| Formula | Case | Method | Remark | Result |
|---|---|---|---|---|
| initially unpassivated 4H-SiC(11-20) with 3.7 nm⁻² adsorbed F | reaction 1/2 F2(g) → F(surface), 1.07 nm² slab cell | r²SCAN+rVV10 | this method missed its lab check on metals | mean reaction energy (from zero up to this coverage) -4.77 eV; mean reaction energy (from 1.9 per nm² up to this coverage) -4.75 eV |
| initially clean Rh(100) after adsorption of 7.0 Br atoms per nm² | reaction HBr(g) → Br(surface) + 1/2 H2(g), 1.15 nm² slab cell | RPBE//r²SCAN+rVV10 | r2SCAN+rVV10 missed its lab check; its electronic state is in doubt; r2SCAN+rVV10's magnetism here may be an artefact | mean reaction energy (from zero up to this coverage) -0.97 eV |
| initially clean Ge(100)-p(2×2) with buckled dimers after adsorption of 6.3 N atoms per nm² | reaction 1/2 N2(g) → N(surface), 1.28 nm² slab cell | RPBE//r²SCAN+rVV10 | r2SCAN+rVV10 missed its lab check on metals; a rebuilt layer, which a real surface needn't reach | mean reaction energy (from 3.1 per nm² up to this coverage) 0.66 eV |
| slab of GaN(0001) passivated with NH2 on ¾ of its uppermost Ga atoms and NH3 on the remaining ¼, at an added HCl coverage of 3.8 per nm² | reaction HCl(g) → HCl(surface, split or whole), 1.05 nm² slab cell | RPBE//r²SCAN+rVV10 | not checked against measurements; a rebuilt layer, which a real surface needn't reach; the polar slab has an unscreened field | mean reaction energy (from zero up to this coverage) -1.06 eV; mean reaction energy (from 1.9 per nm² up to this coverage) -0.97 eV |